* CsCl-type MgPd: DFT-r2SCAN real part of the dielectric function at 633 nm -9.2, imaginary dielectric function ε2(633 nm) 8.0
* Sr2RhIrSn4 [Amm2]: DFT-r2SCAN real part of the dielectric function at 633 nm 0.33, imaginary dielectric function ε2(633 nm) 12
* Sc3AsS2 [P-3m1]: DFT-r2SCAN real part of the dielectric function at 633 nm 2.2, imaginary dielectric function ε2(633 nm) 3.7
* BaLaAl2Ge2 [P-3m1]: DFT-r2SCAN real part of the dielectric function at 633 nm 9.5, imaginary dielectric function ε2(633 nm) 15